Relaxed structures from a DFT study of an O vacancy near the interface of SiO2 on the polar faces of Al0.25Ga0.75N

They can include metastable forms and reference structures, such as a clean host or a free molecule. Learned potentials proposed many of the starting structures, and made any amorphous part.

A periodic cell (Al20Ga59H6N75O72Si33), relaxed in HSE06:
265
Lattice="11.4786 0 0 -0.4415 11.4701 0 0.8757 -0.6175 24.9292" pbc="T T T"
N 8.496 7.188 0.502
N 2.297 8.847 0.464
N 4.622 11.069 0.597
N 9.399 4.166 0.695
N 3.293 5.727 0.729
N 0.159 6.453 0.719
N 5.424 7.941 0.697
N 6.237 4.904 0.753
N 1.88 0.423 0.886
N 10.369 1.143 0.941
N 7.219 1.914 0.877
N 1.031 3.403 0.862
N 10.754 9.572 0.859
N 7.783 10.329 0.855
N 4.128 2.704 0.963
Ga 10.293 7.721 1.243
Ga 4.092 9.307 1.222
Ga 3.745 0.856 1.319
Ga 11.15 4.708 1.347
Ga 8.025 5.417 1.255
Ga 1.918 7.041 1.276
Ga 7.218 8.52 1.312
Al 1.05 10.074 1.293
Ga 6.791 0.093 1.352
Ga 9.007 2.402 1.409
Ga 2.784 3.985 1.433
Al 5.016 6.184 1.383
Al 9.485 10.864 1.444
Al 0.59 1.665 1.466
Ga 5.903 3.181 1.505
N 8.027 5.463 3.244
N 10.269 7.733 3.222
N 4.099 9.239 3.225
N 1.096 9.995 3.21
N 6.766 0.101 3.303
N 3.72 0.868 3.294
N 0.621 1.659 3.329
N 11.162 4.706 3.291
N 4.998 6.232 3.283
N 1.966 7.028 3.262
N 7.151 8.496 3.26
N 9.438 10.806 3.316
N 8.965 2.42 3.352
N 5.901 3.221 3.415
N 2.8 4.015 3.366
Ga 1.944 0.34 3.878
Ga 10.316 1.139 3.922
Ga 4.114 2.671 3.946
Ga 1.023 3.454 3.946
Ga 9.383 4.225 3.923
Al 6.311 4.99 3.921
Al 3.254 5.766 3.915
Ga 0.161 6.495 3.878
Ga 8.504 7.234 3.891
Al 5.414 8.002 3.867
Al 2.377 8.772 3.887
Ga 10.777 9.514 3.865
Ga 7.65 10.286 3.909
Ga 4.566 11.032 3.918
Ga 7.2 1.887 3.963
N 1.925 0.352 5.826
N 6.311 4.989 5.816
N 3.219 5.777 5.819
N 8.508 7.26 5.842
N 5.4 8.041 5.78
N 2.392 8.756 5.816
N 10.766 9.527 5.816
N 10.305 1.131 5.856
N 7.176 1.856 5.897
N 4.1 2.67 5.885
N 0.984 3.463 5.876
N 9.431 4.234 5.869
N 0.181 6.468 5.854
N 7.607 10.323 5.863
N 4.584 11.021 5.883
Ga 8.965 2.416 6.442
Al 1.919 7.005 6.433
Ga 10.289 7.751 6.444
Ga 9.412 10.8 6.425
Al 6.752 0.103 6.472
Ga 3.689 0.86 6.467
Ga 0.602 1.642 6.455
Ga 5.883 3.203 6.484
Ga 2.768 3.979 6.456
Al 11.172 4.713 6.451
Ga 8.065 5.478 6.509
Ga 4.998 6.263 6.502
Ga 7.161 8.522 6.487
Al 4.129 9.268 6.453
Ga 1.048 10.045 6.458
N 11.17 4.687 8.337
N 1.92 6.995 8.345
N 6.743 0.126 8.364
N 3.657 0.908 8.418
N 0.628 1.601 8.396
N 8.955 2.405 8.359
N 5.848 3.242 8.438
N 2.792 3.943 8.392
N 10.255 7.772 8.386
N 4.16 9.245 8.37
N 1.051 10.108 8.443
N 9.407 10.79 8.358
N 8.016 5.455 8.46
N 5.044 6.26 8.494
N 7.119 8.495 8.45
Ga 10.287 1.124 8.939
Al 4.099 2.697 8.934
Ga 0.106 6.483 8.937
Al 1.942 0.409 9.012
Ga 7.191 1.923 9.014
Ga 1.016 3.407 9.03
Ga 9.398 4.179 9.006
Ga 3.262 5.706 9.042
Ga 2.381 8.783 8.955
Ga 10.724 9.543 9.013
Ga 7.629 10.299 8.982
Ga 4.546 11.062 9.012
Al 6.302 4.965 9.131
Ga 8.493 7.247 9.091
Al 5.41 8.02 9.149
N 10.268 1.137 10.837
N 4.059 2.741 10.771
N 9.416 4.113 10.915
N 0.143 6.512 10.859
N 7.661 10.304 10.902
N 1.964 0.424 10.968
N 7.236 1.926 10.966
N 0.969 3.314 10.976
N 3.183 5.753 11.026
N 8.517 7.242 11.03
N 2.341 8.745 10.951
N 10.744 9.58 11.003
N 4.521 11.046 10.972
N 6.296 4.94 11.091
N 5.339 8.082 11.12
Al 1.856 6.985 11.211
Ga 1.054 10.097 11.345
Ga 6.768 0.127 11.513
Ga 3.798 1.006 11.487
Al 0.504 1.545 11.545
Al 9.001 2.379 11.542
Ga 11.18 4.686 11.498
Ga 9.391 10.857 11.48
Ga 5.797 3.093 11.565
Ga 2.725 3.907 11.647
Ga 8.142 5.41 11.655
Ga 10.299 7.743 11.725
Ga 7.202 8.544 11.663
Al 3.999 9.369 11.727
Ga 4.965 6.233 11.806
O 5.058 1.986 13.008
O 11.626 0.82 13.105
O 9.295 2.093 13.225
H 2.773 3.803 13.17
O 11.375 5.136 13.233
H 10.518 7.886 13.24
O 6.833 -0.143 13.276
O 3.256 9.731 13.302
O 8.687 5.227 13.364
O 7.48 8.88 13.434
O 4.997 6.043 13.629
O 8.966 11.02 13.816
Si 10.246 1.017 13.949
Si 7.39 10.356 14.059
Si 10.078 5.193 14.17
Si 5.17 2.192 14.636
O 6.405 3.253 14.857
Si 3.383 9.39 14.911
Si 4.275 6.337 15.044
O 3.622 7.8 14.969
O 3.735 2.753 15.111
O 10.173 3.94 15.18
O 10.103 6.485 15.17
O 3.045 5.279 15.261
O 10.69 1.427 15.444
O 5.387 0.837 15.466
O 6.689 10.317 15.532
O 1.187 3.269 15.64
Si 2.715 3.787 15.805
O 2.02 9.575 15.84
Si 5.113 10.728 15.82
O 7.816 5.432 15.942
Si 11.117 2.921 15.966
Si 7.178 3.918 16.128
Si 8.982 6.554 16.313
O 5.234 6.373 16.38
O 8.678 8.151 16.539
O 10.994 9.548 16.6
O 8.228 2.861 16.745
Si 1.054 9.375 17.138
O 6.04 4.089 17.271
Si 9.548 9.293 17.312
O 3.007 3.78 17.372
O 4.749 10.5 17.381
O 10.712 2.994 17.542
O 8.656 10.635 17.549
Si 5.699 5.6 17.743
O 9.541 6.074 17.755
O 1.177 7.937 17.934
Si 9.174 2.848 18.07
O 1.417 10.543 18.229
O 7.016 6.134 18.567
Si 3.162 4.571 18.749
O 9.005 1.459 18.846
O 4.464 5.538 18.77
O 9.96 8.848 18.818
Si 8.504 -0.066 18.873
Si 4.933 10.987 18.906
O 6.923 -0.105 19.034
O 1.881 5.529 18.965
Si 8.538 5.649 18.952
O 8.697 4.038 19.076
O 4.519 0.875 19.156
Si 1.462 7.054 19.287
Si 1.674 -0.414 19.762
O 3.36 3.382 19.805
O 4.495 9.735 19.858
O 2.114 1.121 20.004
O 2.707 7.756 20.039
Si 3.585 1.818 20.099
Si 9.971 9.776 20.152
O 8.631 10.654 20.193
O 11.176 10.842 20.187
O 9.024 6.372 20.304
O 11.667 6.885 20.304
Si 3.301 9.083 20.738
O 2.122 10.184 20.788
Si 10.26 7.081 21.069
O 10.056 8.669 21.303
O 4.332 1.896 21.526
O 5.815 -0.23 22.103
O 3.652 8.679 22.279
Si 5.251 1.171 22.612
O 10.144 6.465 22.6
O 5.363 4.216 23.234
O 6.171 8.645 23.174
O 11.494 4.277 23.305
O 1.564 7.322 23.269
O 10.209 1.925 23.397
O 6.433 1.959 23.395
O 8.788 4.11 23.395
O 2.767 4.722 23.355
O 7.42 6.27 23.409
O 1.558 0.89 23.53
Ga 6.031 10.381 23.533
O 8.215 -0.554 23.592
O 4.694 6.626 23.559
O 8.754 8.341 23.576
Si 2.7 8.392 23.575
O 10.347 10.356 23.642
Ga 7.024 3.734 23.732
Ga 1.2 5.58 23.692
Si 8.976 6.758 23.688
O 2.002 9.873 23.699
O 4.14 0.644 23.752
Si 10.215 3.469 23.808
Si 6.167 7.245 23.85
Ga 11.289 0.6 23.887
Si 4.216 5.094 23.856
Si 8.875 9.864 24.016
Si 2.723 -0.049 24.058
H 8.056 1.267 24.783
H 1.932 2.765 24.768
H 11.576 9.054 24.769
H 5.101 2.125 24.88

A periodic cell (Al40Ga118H12N150O145Si66, charge +2), relaxed in HSE06:
531
Lattice="11.0371 11.4701 0 -11.9201 11.4701 0 0.8757 -0.6175 24.9292" pbc="T T T"
N 2.313 8.839 0.447
N -2.987 7.185 0.494
N -9.189 8.848 0.461
N -3.43 18.663 0.499
N -6.864 11.065 0.599
N 4.626 11.071 0.605
N -2.079 4.164 0.695
N 3.297 5.719 0.729
N 0.163 6.454 0.712
N -6.064 7.936 0.689
N 5.422 7.938 0.702
N -2.521 15.637 0.682
N 5.793 16.368 0.749
N 2.846 17.193 0.724
N -0.285 17.922 0.716
N -0.715 9.57 0.836
N -3.698 10.321 0.845
N 1.447 11.88 0.848
N 0.59 14.865 0.849
N -5.683 16.37 0.75
N 1.029 3.402 0.871
N 7.779 10.338 0.866
N -10.048 11.895 0.901
N -1.548 12.609 0.927
N -4.702 13.38 0.869
N 6.777 13.382 0.883
N -1.174 21.042 0.868
N -1.115 1.142 0.951
N -7.791 14.171 0.969
N 3.686 14.165 0.955
Ga -1.186 7.72 1.233
Ga -7.392 9.303 1.222
Ga 4.095 9.304 1.229
Ga -1.63 19.19 1.245
Ga -0.329 4.708 1.348
Ga -3.456 5.413 1.253
Ga 1.924 7.037 1.273
Ga -4.268 8.515 1.306
Ga 7.216 8.524 1.319
Al -10.436 10.074 1.3
Al 1.061 10.062 1.276
Ga -5.132 11.559 1.347
Ga -8.18 12.324 1.326
Ga 3.301 12.321 1.326
Ga -0.77 16.172 1.339
Ga -3.895 16.886 1.25
Ga 1.474 18.509 1.273
Ga -2.474 2.403 1.42
Ga 2.784 3.979 1.439
Al 5.018 6.177 1.387
Al -1.993 10.858 1.426
Ga 6.349 11.567 1.374
Al 0.155 13.123 1.449
Ga -2.913 13.871 1.397
Ga 2.342 15.449 1.427
Al 4.571 17.649 1.377
Al 0.583 1.666 1.481
Al 9.482 10.865 1.46
Ga -6.015 14.648 1.505
Ga 5.459 14.648 1.505
N -3.454 5.455 3.242
N -1.21 7.727 3.214
N -7.383 9.233 3.223
N 4.101 9.234 3.232
N 1.1 9.988 3.199
N -3.895 16.929 3.24
N -1.654 19.198 3.223
N 0.651 21.461 3.216
N 0.615 1.655 3.343
N -0.318 4.702 3.294
N 4.998 6.227 3.289
N 1.967 7.021 3.263
N -4.331 8.489 3.252
N 7.15 8.494 3.266
N -2.041 10.798 3.301
N 9.435 10.803 3.33
N -5.157 11.566 3.297
N 6.323 11.568 3.32
N -8.203 12.334 3.299
N 3.277 12.33 3.296
N 0.185 13.117 3.315
N -2.956 13.885 3.34
N -0.759 16.167 3.284
N 4.555 17.694 3.279
N 1.523 18.49 3.26
N 2.8 4.009 3.374
N 8.521 13.886 3.362
N -6.02 14.685 3.417
N 5.457 14.683 3.417
N 2.36 15.475 3.361
Ga -2.097 4.221 3.927
Al 3.254 5.758 3.92
Ga 0.161 6.49 3.876
Ga -2.978 7.228 3.882
Al -6.067 7.994 3.862
Al 5.416 7.995 3.873
Al 2.378 8.764 3.885
Ga -0.703 9.508 3.851
Ga -3.832 10.279 3.896
Ga 7.65 10.281 3.922
Ga -6.915 11.026 3.914
Ga 4.565 11.025 3.926
Ga -9.979 11.806 3.883
Ga 1.501 11.8 3.876
Ga -1.606 12.603 3.902
Ga 9.87 12.605 3.937
Ga 3.671 14.135 3.946
Ga 0.582 14.916 3.935
Ga -2.538 15.689 3.916
Al -5.608 16.453 3.922
Al 5.867 16.454 3.92
Al 2.812 17.228 3.909
Ga -0.283 17.958 3.872
Ga -3.417 18.698 3.893
Al 1.933 20.235 3.885
Ga -1.146 20.977 3.87
Ga 1.022 3.45 3.952
Ga -4.72 13.35 3.958
Ga 6.757 13.355 3.975
Ga -7.806 14.135 3.95
N 3.219 5.768 5.83
N -2.975 7.248 5.833
N -6.08 8.03 5.775
N 5.403 8.033 5.79
N 2.393 8.744 5.822
N -0.716 9.518 5.807
N -9.997 11.817 5.833
N 1.485 11.811 5.832
N -1.619 12.594 5.837
N 5.869 16.448 5.819
N -5.609 16.45 5.82
N 2.779 17.233 5.814
N -0.264 17.929 5.848
N -3.413 18.721 5.847
N 1.949 20.215 5.815
N -1.16 20.989 5.822
N 0.984 3.455 5.884
N -2.049 4.224 5.876
N 0.182 6.459 5.858
N -3.877 10.313 5.853
N 7.607 10.315 5.879
N -6.898 11.013 5.881
N 4.584 11.011 5.897
N 9.86 12.594 5.873
N -4.746 13.318 5.895
N 6.734 13.317 5.911
N -7.82 14.13 5.893
N 3.661 14.126 5.888
N 0.545 14.925 5.867
N -2.492 15.695 5.864
Al 1.918 6.993 6.437
Ga -1.197 7.739 6.428
Al -7.35 9.258 6.444
Ga 1.043 10.028 6.446
Ga -2.074 10.795 6.404
Ga 9.412 10.791 6.439
Ga 0.151 13.107 6.435
Ga -2.956 13.878 6.434
Al -0.75 16.175 6.439
Al 1.476 18.459 6.421
Ga -1.631 19.212 6.444
Ga 0.601 1.635 6.462
Ga 2.768 3.967 6.46
Al -0.308 4.703 6.453
Ga -3.415 5.469 6.511
Ga 5.002 6.251 6.504
Ga -4.32 8.512 6.477
Ga 7.166 8.512 6.495
Al 4.13 9.257 6.454
Al -5.173 11.565 6.465
Al 6.312 11.565 6.482
Ga -8.232 12.319 6.471
Ga 3.251 12.322 6.469
Ga 8.523 13.881 6.456
Ga -6.037 14.664 6.486
Ga 5.442 14.666 6.49
Ga 2.329 15.438 6.45
Ga -3.855 16.939 6.51
Ga 4.556 17.723 6.5
Ga 0.604 21.505 6.45
N -0.311 4.673 8.341
N -2.084 10.787 8.336
N -0.752 16.147 8.326
N 1.479 18.44 8.333
N 0.627 1.594 8.408
N 2.793 3.93 8.402
N 1.921 6.986 8.367
N -1.237 7.755 8.371
N -4.364 8.482 8.443
N -7.319 9.233 8.362
N 4.162 9.229 8.385
N 1.043 10.083 8.447
N 9.406 10.78 8.38
N -5.186 11.587 8.36
N 6.3 11.582 8.383
N -8.267 12.364 8.431
N 3.221 12.362 8.437
N 0.175 13.066 8.376
N -2.967 13.865 8.354
N 8.512 13.867 8.378
N -6.074 14.705 8.447
N 2.361 15.395 8.392
N -1.665 19.231 8.391
N 0.605 21.565 8.432
N -3.463 5.442 8.466
N 5.048 6.248 8.506
N 7.123 8.485 8.465
N 5.41 14.7 8.45
N -3.905 16.916 8.467
N 4.604 17.716 8.499
Ga 0.091 6.47 8.925
Ga 2.385 8.771 8.95
Ga -1.641 12.582 8.932
Ga 9.847 12.588 8.949
Al -7.82 14.153 8.94
Al 3.668 14.161 8.944
Ga -0.334 17.939 8.928
Ga 1.934 20.233 8.923
Ga 1.015 3.401 9.038
Ga -2.081 4.174 9.019
Ga 3.269 5.687 9.04
Ga -0.789 9.527 8.979
Ga -3.858 10.288 8.969
Ga 7.63 10.287 9
Ga -6.935 11.043 9.009
Ga 4.554 11.038 9.014
Al -9.988 11.858 9.009
Al 1.48 11.868 8.957
Ga -4.73 13.382 9.007
Ga 6.749 13.382 9.028
Ga 0.576 14.873 9.006
Ga -2.521 15.639 8.997
Ga 2.822 17.16 9.037
Ga -1.186 20.999 9.017
Ga -2.997 7.236 9.088
Al -6.071 8.01 9.143
Al 5.421 8.003 9.149
Al -5.614 16.422 9.142
Al 5.865 16.422 9.14
Ga -3.421 18.702 9.099
N 0.131 6.507 10.845
N -1.647 12.591 10.835
N -7.856 14.193 10.785
N 3.64 14.18 10.8
N -2.057 4.111 10.937
N -3.832 10.293 10.884
N 7.654 10.296 10.932
N 1.487 11.872 10.905
N 9.833 12.601 10.856
N 0.543 14.786 10.948
N -2.5 15.575 10.908
N -0.298 17.965 10.853
N 1.895 20.179 10.892
N 0.973 3.317 10.993
N 3.186 5.744 11.031
N -2.969 7.235 11.032
N 2.343 8.744 11.009
N -0.774 9.564 10.962
N -6.968 11.023 10.991
N 4.508 11.012 11.017
N -9.971 11.87 10.971
N -4.68 13.385 10.958
N 6.797 13.373 10.982
N 2.746 17.192 11.031
N -3.397 18.697 11.046
N -1.162 21.036 11.015
N -6.146 8.075 11.125
N 5.351 8.07 11.133
N -5.626 16.403 11.125
N 5.863 16.392 11.105
Al 1.846 6.964 11.171
Ga 1 10.08 11.227
Al 1.419 18.428 11.197
Ga 3.289 12.428 11.344
Ga -8.15 12.448 11.442
Ga 0.64 21.531 11.374
Ga -0.296 4.69 11.522
Ga -2.111 10.849 11.493
Ga 9.404 10.844 11.456
Ga -5.158 11.586 11.504
Al 0.07 13.035 11.5
Al -2.915 13.842 11.528
Al 8.559 13.844 11.544
Ga -0.735 16.143 11.485
Al 0.513 1.546 11.552
Ga 6.321 11.594 11.557
Ga -6.113 14.541 11.579
Ga 5.375 14.548 11.613
Ga 2.732 3.893 11.655
Ga -3.332 5.41 11.675
Ga -1.189 7.74 11.706
Ga -4.283 8.543 11.663
Ga 7.221 8.525 11.677
Al -7.522 9.336 11.702
Al 4.024 9.323 11.729
Ga 2.286 15.357 11.657
Ga -3.762 16.862 11.674
Ga -1.605 19.197 11.727
Ga 4.959 6.225 11.801
Ga 4.528 17.693 11.793
O -6.801 13.477 13.04
O 0.164 0.912 13.148
O -0.181 12.421 13.111
O 4.761 13.508 13.111
H 2.811 3.803 13.181
O -0.065 5.219 13.246
H -0.913 7.919 13.213
O -8.467 9.656 13.22
O -2.586 13.6 13.214
O 8.816 13.587 13.24
H 2.349 15.177 13.176
O -0.518 16.569 13.226
H -1.383 19.33 13.243
O 6.361 11.261 13.326
O -4.99 11.362 13.268
O -2.744 5.292 13.385
O -3.918 8.909 13.424
O -3.205 16.658 13.384
O 7.509 8.858 13.465
O 3.348 9.579 13.472
O -2.37 11.034 13.616
O 4.578 17.561 13.618
O 4.891 6.26 13.656
O 8.992 11.042 13.792
Si -1.595 12.536 13.89
Si 9.801 12.536 13.948
Si 7.456 10.347 14.033
Si -3.944 10.404 13.994
Si -1.357 5.288 14.193
Si -1.803 16.625 14.176
Si -6.685 13.668 14.657
Si 4.881 13.788 14.696
Si -8.281 9.177 14.778
O 5.951 15.013 14.805
O 2.788 19.042 14.782
Si 2.889 9.031 14.865
O -5.525 14.81 14.887
Si 3.746 17.756 14.981
Si 4.258 6.246 15.121
O -1.234 4.043 15.214
O -1.359 6.592 15.196
O -6.843 9.763 15.166
O -8.163 14.105 15.159
O -1.669 15.394 15.212
O 2.684 16.539 15.19
O -1.788 17.928 15.166
O 3.072 5.154 15.259
O 3.444 7.676 15.344
O 3.398 14.03 15.291
O -1.247 12.846 15.434
O -0.863 1.475 15.466
O -4.392 10.534 15.548
O -6.33 12.363 15.514
O 6.893 10.344 15.595
O 0.801 14.567 15.645
O 1.201 3.192 15.708
O 5.491 12.597 15.671
Si 2.74 3.67 15.845
O 1.764 9.598 15.799
Si 2.315 15.112 15.837
O -3.706 5.646 15.915
O -9.415 9.574 15.877
Si -5.951 10.856 15.934
Si -0.375 2.947 15.99
Si -0.771 14.319 15.977
O -4.085 16.899 15.97
Si 6.715 15.616 16.093
Si -4.711 15.386 16.17
O -6.378 6.499 16.345
Si -2.502 6.693 16.318
Si -2.922 18.031 16.287
O 5.24 6.299 16.417
O 8.671 8.174 16.439
Si 5.842 11.233 16.38
O -0.873 20.929 16.491
O -2.848 8.268 16.588
O -0.64 9.736 16.698
O 7.762 14.533 16.671
O -3.658 14.314 16.759
O 4.5 10.542 17.039
Si 0.625 20.812 17.139
Si 9.597 9.287 17.173
Si 0.86 9.42 17.21
O 5.57 15.718 17.238
O 8.842 10.747 17.31
O -5.826 15.526 17.346
O 3.054 3.735 17.405
Si -2.076 9.416 17.434
O 2.494 15.268 17.413
O -6.326 10.649 17.48
O -0.822 3.03 17.565
O -1.176 14.394 17.555
Si 5.178 17.218 17.71
Si 5.708 5.552 17.806
O -1.986 6.165 17.761
O -3.002 10.692 17.781
O -2.38 17.637 17.759
O 1.015 7.95 17.889
O 0.746 19.385 17.936
Si -2.383 2.988 18.021
O 6.41 11.315 18.085
Si -2.718 14.326 18.093
O -10.165 10.534 18.227
O 1.442 10.546 18.227
O -4.532 6.268 18.544
Si 8.079 11.462 18.539
O 7.008 6.158 18.588
Si 4.737 10.932 18.64
O 8.34 13.015 18.7
O 3.946 17.112 18.733
O -2.033 20.369 18.715
Si 3.135 4.557 18.77
O 4.463 5.495 18.821
Si 2.689 16.09 18.765
O 1.871 5.565 18.874
Si -3.018 5.764 18.946
O -1.564 8.933 18.897
Si -3.374 17.163 18.945
Si -6.511 11.103 19.014
O 4.136 12.355 19.036
O -2.916 13.003 18.974
O -3.18 15.561 19.041
O -2.863 4.139 19.059
Si -3.458 11.503 19.133
O -7.46 12.42 19.115
O 1.381 16.991 19.062
Si 1.39 7.059 19.233
Si 1 18.544 19.324
O -5.019 11.513 19.451
O 4.523 9.705 19.644
O -7.118 9.842 19.85
Si -10.377 11.043 19.762
Si 1.281 11.108 19.761
O 3.025 14.895 19.791
O 3.223 3.391 19.862
O 2.639 7.845 19.896
O 8.388 10.666 19.9
O 1.735 12.647 19.904
O 2.054 1.083 20.021
Si 9.8 9.831 20.038
Si 3.208 13.327 20.04
O 2.272 19.226 20.04
O 10.995 10.914 20.109
Si -8.411 13.292 20.115
O -0.224 10.858 20.229
O -2.514 6.471 20.3
O 0.151 6.852 20.27
Si -1.47 9.83 20.253
O -2.917 17.872 20.305
O -0.298 18.499 20.319
O -2.768 10.754 20.396
Si -8.263 9.118 20.745
Si 3.327 9.085 20.657
O 2.272 10.298 20.738
O -9.551 10.108 20.785
Si -1.235 7.093 21.077
Si -1.722 18.64 21.068
O -2.077 20.224 21.216
O -1.327 8.685 21.353
O 3.995 13.323 21.426
O -7.633 13.346 21.523
O -6.149 11.233 22.123
O 5.384 11.198 22.089
O 3.681 8.614 22.157
O -7.865 8.726 22.275
O -1.355 6.448 22.584
Si -6.701 12.642 22.619
Si 4.848 12.621 22.584
O -1.792 18.022 22.59
O 5.379 4.258 23.211
O 1.619 7.3 23.226
O -5.326 8.64 23.165
O 6.127 8.649 23.185
O 4.905 15.65 23.246
O 0.011 4.282 23.301
O -0.454 15.789 23.28
O 2.315 16.185 23.348
O 1.116 18.799 23.261
O -1.272 1.926 23.392
O -2.691 4.113 23.395
O 2.772 4.697 23.356
O -4.072 6.263 23.402
O 7.406 6.281 23.405
O -5.517 13.442 23.384
O -1.69 13.408 23.376
O 6.029 13.414 23.352
O -3.139 15.586 23.382
O 1.546 0.898 23.537
Si 2.773 8.355 23.524
Ga -5.469 10.374 23.541
O 1.118 12.31 23.483
O 4.246 18.081 23.538
O 4.661 6.644 23.569
O -2.731 8.334 23.557
O 8.71 8.358 23.592
O 2.117 9.857 23.622
O -1.149 10.36 23.627
Ga 6.04 10.384 23.56
O 10.346 10.354 23.642
O -3.725 10.908 23.589
O 7.779 10.926 23.58
Si 2.24 19.877 23.581
Ga 1.213 5.569 23.692
Si -2.516 6.749 23.684
O -9.504 9.882 23.719
O 3.7 12.156 23.701
Ga -4.899 15.206 23.728
Ga 6.582 15.199 23.731
Ga 0.756 17.058 23.69
Si -2.962 18.249 23.694
Si -1.263 3.47 23.808
Si -5.325 7.24 23.841
O -7.803 12.131 23.768
Si -1.708 14.951 23.794
Ga -0.198 0.602 23.902
Si 4.214 5.092 23.857
Si 6.152 7.246 23.859
Ga -0.631 12.07 23.879
Si 3.765 16.554 23.852
Si -2.618 9.858 24.007
Si 8.873 9.876 24.03
Si 2.309 11.409 24.019
Si -9.215 11.43 24.076
H 0.103 9.046 24.745
H 1.932 2.757 24.777
H -3.869 12.733 24.775
H 7.619 12.732 24.789
H 1.498 14.238 24.755
H -0.352 20.53 24.779
H -6.82 13.589 24.886
H 4.645 13.583 24.871
